Cs5SiAs3 [Pnma]
functional: r2SCAN+rVV10
mean electron mass: 1.60 electron masses

triclinic copper selenate [P-1, no. 2]
functional: r²SCAN
mean electron mass: 24.00 electron masses

rhombohedral Cl<sub>6</sub>LiMoNa<sub>2</sub> [R3, no. 146]
functional: r2SCAN+U
mean electron mass: 4.30 electron masses

cubic F<sub>6</sub>PbRb<sub>2</sub>Sr [Fm-3m, no. 225]
functional: r²SCAN
mean electron mass: 2.80 electron masses